Simulation summary

Formula, Case, Functional, Remark, Result
amorphous indium-zinc oxide (2:1 In:Zn), "O atom (bonded to 2 In and 2 Zn; 3.06 Å from the defect) at an O vacancy holding one H (charge +1; as H on metal; the missing O was bonded to 3 In; nearest metals In at 2.0 Å, In at 2.3 Å, In at 3.4 Å, In at 3.6 Å and In at 3.8 Å)", HSE06 on r²SCAN geometries, such values missed their lab check; a learned potential made the glass, electric quadrupole coupling constant C_Q of the O-17 nucleus 3.88 MHz
amorphous gallium-zinc oxide (2:1 Ga:Zn), "O atom (bonded to 2 Ga and 1 Zn; 3.35 Å from the defect) at an O vacancy (charge 0; the missing O was bonded to 2 Ga and 1 Zn; nearest metals Ga at 1.5 Å, Ga at 1.6 Å, Zn at 2.4 Å, Zn at 3.1 Å and Ga at 3.2 Å)", HSE06 on r²SCAN geometries, "such values missed their lab check; a learned potential made the glass; the sign means little, as η is near 1", electric quadrupole coupling constant C_Q of the O-17 nucleus 5.60 MHz
amorphous InGaZnO_x (In/Ga/Zn molar ratio 2/3/1), "O atom (bonded to 2 In and 2 Zn at 2.00 to 2.21 Å), non-defective cell, melt-quench realization 5", LAK on r²SCAN geometries, such values missed their lab check; a learned potential made the glass, electric quadrupole coupling constant C_Q of the O-17 nucleus 1.98 MHz
amorphous indium-gallium oxide (1:5 In:Ga), "O atom (bonded to 3 Ga; 3.03 Å from the defect) at an O vacancy holding one H (charge +1; as H on metal; the missing O was bonded to 3 Ga; nearest metals Ga at 1.9 Å, Ga at 2.2 Å, Ga at 2.5 Å, Ga at 3.4 Å and Ga at 3.4 Å)", r²SCAN, such values missed their lab check; a learned potential made the glass; includes a lasting rearrangement of the glass, electric quadrupole coupling constant C_Q of the O-17 nucleus 4.89 MHz; EFG asymmetry parameter η 0.46
amorphous gallium-zinc oxide (5:1 Ga:Zn), "O atom (bonded to 2 Ga and 1 Zn; 2.59 Å from the defect) at an O vacancy with one H 2.1 Å away (charge -1; as H on metal; the missing O was bonded to 3 Ga; the metals nearest to the vacant site are Ga at 1.5 Å, Ga at 1.7 Å, Ga at 2.5 Å, Ga at 3.5 Å and Zn at 3.5 Å)", r²SCAN, such values missed their lab check; a learned potential made the glass; metals trap two of the electrons, electric quadrupole coupling constant C_Q of the O-17 nucleus 5.03 MHz; EFG asymmetry parameter η 0.57
amorphous indium-gallium oxide (1:2 In:Ga), "O atom (bonded to 3 Ga; 2.38 Å from the defect) at an O vacancy holding two H (charge +2; as one H on metal and a hydroxyl; the missing O was bonded to 3 Ga; nearest metals Ga at 1.8 Å, Ga at 2.3 Å, Ga at 2.7 Å, Ga at 3.0 Å and Ga at 3.0 Å)", HSE06 on r²SCAN geometries, such values missed their lab check; a learned potential made the glass, electric quadrupole coupling constant C_Q of the O-17 nucleus 7.03 MHz
amorphous indium-zinc oxide (1:5 In:Zn), "O atom (bonded to 4 Zn at 1.94 to 2.00 Å) (the 3rd highest in coupling of 3 such), non-defective cell, melt-quench realization 3", r²SCAN with semicore states, such values missed their lab check; a learned potential made the glass, electric quadrupole coupling constant C_Q of the O-17 nucleus 1.45 MHz
amorphous In-Zn oxide (In:Zn = 1:2), "O atom (bonded to 2 In and 2 Zn; 2.61 Å from the defect) at an O vacancy holding one H (charge -1; as H on metal; the missing O was bonded to 3 In and 1 Zn; nearest metals In at 2.2 Å, In at 2.2 Å, Zn at 2.3 Å, In at 2.3 Å and In at 3.1 Å)", r²SCAN, "such values missed their lab check; a learned potential made the glass; it may ionize in a larger cell; metals trap two of the electrons, and in HSE06 such forms are almost never as stable as charge +1", electric quadrupole coupling constant C_Q of the O-17 nucleus 2.08 MHz; EFG asymmetry parameter η 0.66
amorphous In-Ga-Zn oxide (In:Ga:Zn = 4:1:1), "O atom (bonded to 4 In; 1.81 Å from the defect) at an O vacancy with one H 3.7 Å away (charge -1; as H on metal; the missing O was bonded to 4 In; the metals nearest to the vacant site are Ga at 1.7 Å, In at 1.7 Å, In at 1.8 Å, In at 3.2 Å and Zn at 3.6 Å)", LAK on r²SCAN geometries, "such values missed their lab check; a learned potential made the glass; it may ionize in a larger cell; metals trap two of the electrons, and in HSE06 such forms are almost never as stable as charge +1", electric quadrupole coupling constant C_Q of the O-17 nucleus -2.80 MHz
amorphous InGaZnO_x (In/Ga/Zn molar ratio 2/1/3), "O atom (bonded to 3 In and 1 Zn; 3.06 Å from the defect) at an O vacancy holding one H (charge -1; as H on metal; the missing O was bonded to 2 In and 2 Zn; nearest metals In at 2.2 Å, In at 2.3 Å, Zn at 2.4 Å, Ga at 2.9 Å and Zn at 3.0 Å)", LAK on r²SCAN geometries, "such values missed their lab check; a learned potential made the glass; it may ionize in a larger cell; metals trap two of the electrons, and in HSE06 such forms are almost never as stable as charge +1", electric quadrupole coupling constant C_Q of the O-17 nucleus 2.22 MHz
amorphous indium-zinc oxide (5:1 In:Zn), "O atom (bonded to 3 In and 1 Zn; 3.10 Å from the defect) at an O vacancy (charge 0; the missing O was bonded to 3 In; nearest metals In at 1.6 Å, In at 1.7 Å, In at 2.0 Å and In at 3.8 Å)", HSE06 on r²SCAN geometries, such values missed their lab check; a learned potential made the glass, electric quadrupole coupling constant C_Q of the O-17 nucleus -2.21 MHz
amorphous indium-gallium oxide (2:1 In:Ga), "O atom (neighbours Ga at 1.93 Å (which has 5 O), In at 2.13 Å (5 O), In at 2.14 Å (5 O); 2.8 Å from the defect) at an O vacancy (charge 0; the missing O was bonded to 2 In and 1 Ga; nearest metals Ga at 1.7 Å, In at 1.9 Å, In at 2.4 Å, In at 3.0 Å and Ga at 3.1 Å)", r²SCAN, such values missed their lab check; a learned potential made the glass, electric quadrupole coupling constant C_Q of the O-17 nucleus 4.22 MHz; EFG asymmetry parameter η 0.26
amorphous InGaZnO_x (In/Ga/Zn molar ratio 3/1/1), "O atom (bonded to 3 In and 1 Ga; 3.99 Å from the defect) at interstitial H (charge -1; as H on metal; nearest metals In at 1.7 Å, Ga at 2.4 Å, Ga at 2.9 Å, In at 2.9 Å and In at 3.2 Å)", r²SCAN, such values missed their lab check; a learned potential made the glass; usually not the lowest form at this charge, electric quadrupole coupling constant C_Q of the O-17 nucleus 2.51 MHz; EFG asymmetry parameter η 0.55
amorphous indium-zinc oxide (1:3 In:Zn), "O atom (bonded to 2 In and 2 Zn; 3.16 Å from the defect) at an O vacancy holding one H (charge -1; as H on metal; the missing O was bonded to 1 In and 3 Zn; nearest metals Zn at 1.5 Å, Zn at 1.9 Å, In at 2.2 Å, Zn at 2.7 Å and Zn at 2.9 Å)", r²SCAN, "such values missed their lab check; a learned potential made the glass; it may ionize in a larger cell; metals trap two of the electrons, and in HSE06 such forms are almost never as stable as charge +1; the sign means little, as η is near 1", electric quadrupole coupling constant C_Q of the O-17 nucleus -0.86 MHz; EFG asymmetry parameter η 0.93
amorphous indium-gallium oxide (1:1 In:Ga), "O atom (bonded to 1 In and 2 Ga; 3.19 Å from the defect) at an O vacancy (charge 0; the missing O was bonded to 3 In and 1 Ga; nearest metals In at 1.7 Å, In at 2.0 Å, In at 2.4 Å, Ga at 2.4 Å and Ga at 3.4 Å)", HSE06 on r²SCAN geometries, such values missed their lab check; a learned potential made the glass, electric quadrupole coupling constant C_Q of the O-17 nucleus 5.48 MHz
amorphous Ga-Zn oxide (Ga:Zn = 1:1), "O atom (bonded to 2 Ga and 2 Zn; 2.51 Å from the defect) at interstitial H (charge -1; as H on metal; nearest metals Ga at 1.6 Å, Zn at 2.2 Å, Ga at 2.5 Å, Zn at 2.9 Å and Zn at 3.0 Å)", HSE06 on r²SCAN geometries, such values missed their lab check; a learned potential made the glass; usually not the lowest form at this charge, electric quadrupole coupling constant C_Q of the O-17 nucleus -2.62 MHz